## triclinic TlHg2InBr8 (P-1)
r2SCAN+rVV10 results
occupied In 5s band center relative to the valence band maximum: -6.01 eV
In 5p orbital occupancy per atom: 1.5
Br 4p orbital occupancy per atom: 5.4
occupied Br 4p band center relative to the valence band maximum: -1.76 eV

## BaMnBiF (P4/nmm)
r2SCAN+rVV10 results
F-site V_zz: -0.22 ×10²¹ V/m²
(V_xx − V_yy)/V_zz at the F site: 0.00